| Crystal | Symmetry | System | Theory | Result |
|---|---|---|---|---|
| NiCuAl(0 1 0) surface | Cm, No. 8 | slab thickness = 4.1 Å | DFT (r2SCAN) | average DOS within approximately ±0.2 eV of the Fermi level 0.780 states/eV per atom |
| In₂PSb | - | slab model of the (112̄0) surface, roughly 8 angstroms thick, using the ordered phase's crystallographic axes, outermost phosphorus atoms replaced by arsenic | DFT (r2SCAN) | work function Φ 4.64 eV |
| Bi2Se | P-3m1 | Te substituting for Se (6-fold site), 1 in 12 | DFT-PBEsol | cell parameter a 4.196 angstrom; c-axis length 23.91 angstrom; avg. dopant–NN distance (6 neighbors) 3.207 angstrom; ΔV/V (per-atom volumes) 0.948 % |
| C40 NbSi₂ | P6₂22, No. 180 | - | DFT-PBEsol | average DOS within approximately ±0.2 eV of the Fermi level 0.393 states/eV per atom |